Relaxed structures from a DFT study of these cases:
- bis(ethylcyclopentadienyl)ruthenium adsorbed on a full inhibitor layer of aniline (bound by aniline → C6H6N* + H*; 1.4 per nm²) on dried amorphous SiO2, with strained, exposed Si and 1.4 free OH per nm²
- the reaction Ru(EtCp)2 → RuC14H17* + H* (Ru(EtCp)2 = bis(ethylcyclopentadienyl)ruthenium) at a full inhibitor layer of aniline (bound by aniline → C6H6N* + H*; 1.4 per nm²) on dried amorphous SiO2, with strained, exposed Si and 1.4 free OH per nm²
- the reaction [C6H5N]H* + Ru(EtCp)2 → [C6H5N]Ru(EtCp)* + EtCpH (Ru(EtCp)2 = bis(ethylcyclopentadienyl)ruthenium) at a full inhibitor layer of aniline (bound by aniline → C6H6N* + H*; 1.4 per nm²) on dried amorphous SiO2, with strained, exposed Si and 1.4 free OH per nm²
- bis(ethylcyclopentadienyl)ruthenium adsorbed on a full inhibitor layer of aniline (bound by aniline → C6H6N* + H*; 1.4 per nm²), less one molecule per cell, on dried amorphous SiO2, with strained, exposed Si and 1.4 free OH per nm²
- the reaction Ru(EtCp)2 → RuC14H17* + H* (Ru(EtCp)2 = bis(ethylcyclopentadienyl)ruthenium) at a full inhibitor layer of aniline (bound by aniline → C6H6N* + H*; 1.4 per nm²), less one molecule per cell, on dried amorphous SiO2, with strained, exposed Si and 1.4 free OH per nm²
- the reaction [C6H5N]H* + Ru(EtCp)2 → [C6H5N]Ru(EtCp)* + EtCpH (Ru(EtCp)2 = bis(ethylcyclopentadienyl)ruthenium) at a full inhibitor layer of aniline (bound by aniline → C6H6N* + H*; 1.4 per nm²), less one molecule per cell, on dried amorphous SiO2, with strained, exposed Si and 1.4 free OH per nm²

They can include metastable forms and reference structures, such as a clean host or a free molecule. Learned potentials proposed many of the starting structures, and made any amorphous part.

A slab (C20H33NO58RuSi29), relaxed in r2SCAN+rVV10 with the first 34 atoms held:
142
Lattice="12.0481 0 0 -0.1842 12.0409 0 0 0 30" pbc="T T F"
H 6.495 8.504 6
H 1.397 2.37 6.221
H 5.891 4.253 6.189
H 11.44 11.547 6.235
O 0.269 11.591 6.618
O 0.771 2.226 6.933
O 8.161 3.645 7.092
H 10.633 4.226 7.212
Si 6.606 3.958 7.436
Si 6.571 8.685 7.449
Si 0.771 0.764 7.654
O 7.192 10.182 7.744
H 2.94 4.14 7.884
Si 9.444 3.98 8.027
O 5.941 2.668 8.148
O 7.549 7.546 8.092
O 5.076 8.57 8.086
O 2.237 0.405 8.21
O 6.488 5.182 8.481
O 9.145 0.083 8.704
O 11.695 0.874 8.784
O 9.067 5.368 8.81
O 3.884 10.753 8.875
O 9.703 2.679 8.951
Si 7.654 6.183 8.968
Si 7.948 10.878 9.001
Si 3.326 0.06 9.346
Si 10.2 1.178 9.301
Si 4.285 9.267 9.312
O 8.806 9.659 9.647
O 2.968 8.441 9.835
O 6.863 11.426 10.101
O 5.329 9.28 10.562
O 2.308 11.819 10.685
Si 2.869 4.245 9.366
O 2.929 5.847 9.495
Si 5.307 2.537 9.618
O 4.49 1.142 9.661
O 4.243 3.677 10.005
O 1.64 3.547 10.223
O 6.609 2.796 10.528
O 7.46 6.427 10.567
Si 2.886 7.015 10.585
O 10.266 1.047 10.908
Si 9.341 9.602 11.188
O 1.51 6.76 11.398
O 10.909 9.921 11.409
O 4.207 7.032 11.539
O 9.072 8.123 11.746
Si 7.2 11.625 11.675
Si 7.514 2.699 11.84
Si 1.27 3.179 11.79
O 9.055 3.23 11.789
Si 5.057 8.381 11.903
O 11.718 2.933 12.024
Si 7.804 7.145 11.975
O 8.463 10.682 12.022
O 7.704 1.11 12.06
Si 10.277 2.165 12.091
Si 2.113 0.211 12.199
O 2.064 1.838 12.27
O 6.495 7.968 12.467
O 0.45 11.691 12.566
O 1.766 4.459 12.685
O 5.99 11.313 12.696
Si 1.371 6.031 12.839
Si 11.753 10.262 12.753
O 6.697 3.382 13.047
O 0.851 9.141 13.024
O 4.191 9.223 12.958
O 8.226 6.233 13.248
O 2.98 11.6 13.259
O 9.962 1.4 13.49
O 11.92 6.099 13.457
O 2.257 6.999 13.833
Si 3.689 10.336 14.009
O 10.666 10.276 13.97
Si 6.07 11.877 14.24
Si 1.551 8.406 14.304
H 8.857 9.112 14.35
O 5.72 1.353 14.44
Si 6.535 2.762 14.543
Si 8.515 6.894 14.723
O 8.228 8.486 14.736
O 7.663 11.906 14.674
Si 8.979 1.1 14.784
O 2.597 9.5 14.917
H 10.911 10.517 14.88
O 4.937 10.895 14.916
H 0.035 0.442 15.026
Si 11.63 6.504 15.018
O 8.049 2.422 15.056
O 10.039 6.589 15.175
O 0.357 7.926 15.314
H 5.739 8.021 15.294
O 5.742 3.752 15.519
H 6.061 4.666 15.542
C 11.62 0.757 15.949
N 7.541 6.128 15.922
C 10.207 1.002 16.133
H 11.895 4.554 16.112
O 0.205 5.443 16.069
C 5.67 7.661 16.315
H 8.062 5.405 16.403
H 10.135 8.929 16.377
H 7.664 9.764 16.747
C 6.564 6.689 16.769
H 4.043 8.947 16.822
C 0.258 1.117 17.143
C 4.719 8.183 17.181
H 1.323 1.044 17.308
C 10.288 9.427 17.32
C 10.065 1.531 17.464
H 0.447 9.248 17.636
Ru 10.687 11.564 17.599
H 7.549 0.025 17.673
C 7.785 9.949 17.816
H 9.136 1.844 17.919
C 11.536 9.584 17.996
H 5.942 11.058 17.984
C 11.35 1.599 18.089
C 6.461 6.233 18.087
C 9.246 9.99 18.127
C 7.001 11.191 18.215
H 7.354 9.075 18.32
H 7.146 5.469 18.439
C 4.624 7.736 18.493
H 0.719 3.895 18.7
H 11.047 4.209 18.925
C 5.497 6.75 18.938
H 3.874 8.146 19.158
C 11.275 10.249 19.23
C 11.91 3.686 19.343
C 9.871 10.497 19.311
H 7.083 11.402 19.284
C 11.644 2.181 19.433
H 0.464 1.676 19.866
H 5.434 6.383 19.956
H -0.037 10.523 19.971
H 10.801 1.99 20.103
H 9.367 10.993 20.126
H 0.067 4.11 20.327

A slab (C20H33NO58RuSi29), relaxed in r2SCAN+rVV10 with the first 34 atoms held:
142
Lattice="12.0481 0 0 -0.1842 12.0409 0 0 0 30" pbc="T T F"
H 6.495 8.504 6
H 1.397 2.37 6.221
H 5.891 4.253 6.189
H 11.44 11.547 6.236
O 0.269 11.591 6.618
O 0.771 2.226 6.933
O 8.161 3.645 7.092
H 10.633 4.226 7.212
Si 6.606 3.958 7.436
Si 6.571 8.685 7.449
Si 0.771 0.764 7.654
O 7.192 10.182 7.744
H 2.94 4.14 7.884
Si 9.444 3.98 8.027
O 5.941 2.668 8.148
O 7.549 7.546 8.092
O 5.076 8.57 8.086
O 2.237 0.405 8.21
O 6.488 5.182 8.481
O 9.145 0.083 8.704
O 11.695 0.874 8.784
O 9.067 5.368 8.81
O 3.884 10.753 8.875
O 9.703 2.679 8.951
Si 7.654 6.183 8.968
Si 7.948 10.878 9.001
Si 3.326 0.06 9.346
Si 10.2 1.178 9.301
Si 4.285 9.267 9.312
O 8.806 9.659 9.647
O 2.968 8.441 9.835
O 6.863 11.426 10.101
O 5.329 9.28 10.562
O 2.308 11.819 10.685
Si 2.948 4.262 9.355
O 2.974 5.862 9.474
O 4.481 1.149 9.65
Si 5.345 2.512 9.657
O 4.329 3.71 10.001
O 1.734 3.568 10.214
O 7.383 6.36 10.568
Si 2.864 7.015 10.572
O 6.529 2.608 10.779
O 10.338 1.029 10.884
Si 9.24 9.508 11.215
O 1.433 6.78 11.302
O 4.177 7.011 11.543
O 9.107 7.956 11.558
O 9.07 3.162 11.685
O 10.674 10.092 11.657
Si 7.086 11.509 11.68
Si 1.324 3.247 11.769
O 11.76 3.048 11.886
Si 5.039 8.356 11.898
Si 10.381 2.214 11.988
Si 7.615 2.497 11.971
Si 7.798 7.092 11.959
O 8.14 10.358 12.042
O 7.935 0.891 12.122
Si 2.058 0.235 12.192
O 2.076 1.881 12.267
O 6.498 7.967 12.448
O 5.773 11.466 12.614
O 0.358 11.826 12.558
O 1.724 4.565 12.668
Si 1.233 6.133 12.78
O 4.12 9.196 12.913
Si 11.383 10.646 13.015
O 8.188 6.226 13.269
O 2.876 11.556 13.265
O 10.181 1.463 13.387
O 7.147 2.976 13.439
O 11.792 6.127 13.428
H 4.081 4.485 13.621
O 0.242 9.433 13.59
O 2.008 7.247 13.695
H 6.239 5.54 13.771
Si 3.572 10.262 13.988
O 10.247 11.188 14.099
Si 9.258 0.323 14.178
Si 6.068 11.654 14.23
O 8.838 8.544 14.306
H 8.23 9.288 14.344
O 7.695 11.344 14.347
Si 1.26 8.498 14.451
C 4.353 4.97 14.551
C 5.592 5.592 14.629
Si 8.477 7.005 14.723
O 6.049 1.096 14.822
Si 7.214 2.242 14.91
O 2.469 9.494 14.927
O 4.879 10.736 14.869
Si 11.501 6.39 15.031
O 8.628 1.46 15.218
O 9.921 6.441 15.239
O 0.276 7.735 15.512
H 2.514 4.476 15.567
C 3.483 4.951 15.632
C 6.047 6.226 15.813
H 6.407 4.058 15.858
H 11.663 4.339 15.887
O 0.063 5.186 15.945
N 7.307 6.798 15.936
H 6.848 9.212 15.954
O 6.971 3.296 16.087
H 9.505 9.348 16.467
H 9.02 4.689 16.81
C 3.899 5.57 16.805
C 5.143 6.176 16.898
C 7.256 9.623 16.877
H 7.131 10.719 16.857
C 8.684 9.214 17.157
H 4.593 8.685 17.432
H 3.247 5.574 17.673
H 4.858 11.149 17.697
C 8.887 5.146 17.775
H 5.455 6.617 17.834
Ru 8.087 7.208 17.971
C 6.595 9.009 18.089
H 10.843 6.142 18.15
H 6.781 4.558 18.265
C 5.118 9.076 18.306
C 7.674 5.095 18.54
C 9.835 5.927 18.471
C 8.852 9.119 18.555
C 4.656 10.516 18.562
H 3.581 10.543 18.747
C 7.548 8.964 19.128
H 9.789 9.138 19.092
H 4.836 8.443 19.155
H 5.165 10.948 19.426
C 7.864 5.852 19.722
C 9.197 6.38 19.67
H 7.329 8.829 20.179
H 5.881 6.086 20.442
H 9.643 7.008 20.427
C 6.891 5.979 20.847
H 6.707 3.85 21.223
H 7.104 6.885 21.421
C 6.951 4.761 21.772
H 7.952 4.64 22.191
H 6.245 4.863 22.597

A slab (C13H23NO58RuSi29), relaxed in r2SCAN+rVV10 with the first 34 atoms held:
125
Lattice="12.0481 0 0 -0.1842 12.0409 0 0 0 30" pbc="T T F"
H 6.495 8.504 6
H 1.397 2.37 6.221
H 5.891 4.253 6.189
H 11.44 11.547 6.235
O 0.269 11.591 6.618
O 0.771 2.226 6.933
O 8.161 3.645 7.092
H 10.633 4.226 7.212
Si 6.606 3.958 7.436
Si 6.571 8.685 7.449
Si 0.771 0.764 7.654
O 7.192 10.182 7.744
H 2.94 4.14 7.884
Si 9.444 3.98 8.027
O 5.941 2.668 8.148
O 7.549 7.546 8.092
O 5.076 8.57 8.086
O 2.237 0.405 8.21
O 6.488 5.182 8.481
O 9.145 0.083 8.704
O 11.695 0.874 8.784
O 9.067 5.368 8.81
O 3.884 10.753 8.875
O 9.703 2.679 8.951
Si 7.654 6.183 8.968
Si 7.948 10.878 9.001
Si 3.326 0.06 9.346
Si 10.2 1.178 9.301
Si 4.285 9.267 9.312
O 8.806 9.659 9.647
O 2.968 8.441 9.835
O 6.863 11.426 10.101
O 5.329 9.28 10.562
O 2.308 11.819 10.685
Si 2.949 4.262 9.357
O 2.971 5.861 9.478
O 4.482 1.149 9.651
Si 5.347 2.512 9.658
O 4.333 3.712 9.999
O 1.74 3.565 10.221
O 7.362 6.347 10.561
Si 2.86 7.015 10.575
O 6.529 2.612 10.784
O 10.335 1.028 10.884
Si 9.248 9.511 11.213
O 1.427 6.775 11.304
O 4.172 7.014 11.547
O 9.096 7.954 11.519
O 9.072 3.161 11.693
O 10.685 10.077 11.664
Si 7.091 11.51 11.682
Si 1.33 3.242 11.776
O 11.764 3.045 11.888
Si 7.792 7.093 11.932
Si 5.039 8.358 11.9
Si 10.384 2.211 11.99
Si 7.614 2.502 11.979
O 8.157 10.37 12.043
O 7.926 0.896 12.133
Si 2.065 0.227 12.198
O 2.079 1.873 12.275
O 6.498 7.957 12.447
O 5.792 11.449 12.633
O 0.369 11.809 12.564
O 1.734 4.561 12.676
Si 1.228 6.126 12.783
O 4.13 9.194 12.924
Si 11.394 10.629 13.025
O 8.227 6.239 13.236
O 2.89 11.551 13.269
O 10.189 1.452 13.384
O 7.148 2.991 13.449
O 11.791 6.117 13.445
O 0.251 9.416 13.598
O 2.014 7.234 13.696
Si 3.585 10.259 14.001
H 6.042 5.219 14.101
O 10.264 11.186 14.107
Si 9.275 0.316 14.191
O 9.054 8.583 14.236
Si 6.089 11.641 14.25
H 8.482 9.34 14.412
O 7.716 11.33 14.385
Si 1.27 8.484 14.46
H 3.77 4.379 14.565
Si 8.594 7.07 14.627
O 6.072 1.096 14.822
Si 7.236 2.243 14.917
C 5.449 5.644 14.902
O 2.477 9.484 14.93
O 4.892 10.732 14.885
Si 11.514 6.363 15.057
O 8.648 1.465 15.217
C 4.177 5.183 15.17
O 9.924 6.4 15.281
O 0.294 7.708 15.522
C 5.992 6.707 15.675
N 7.303 7.111 15.708
O 0.078 5.149 15.948
H 6.438 4.052 15.962
H 11.605 4.344 15.985
O 7.016 3.288 16.11
C 3.399 5.722 16.209
H 2.408 5.333 16.4
C 5.16 7.307 16.673
C 3.881 6.79 16.935
H 5.46 8.282 17.07
Ru 7.138 6.758 17.688
H 3.265 7.26 17.693
H 8.638 4.379 17.918
H 9.955 6.729 18.292
H 6.018 3.611 18.398
C 8.301 5.221 18.504
C 8.991 6.46 18.694
C 7.038 5.281 19.216
C 6.035 4.182 19.328
H 5.04 4.618 19.458
C 8.138 7.295 19.49
C 6.968 6.557 19.846
H 8.345 8.318 19.767
H 7.337 2.787 20.366
H 6.138 6.925 20.43
C 6.355 3.246 20.497
H 5.615 2.448 20.569
H 6.365 3.79 21.443
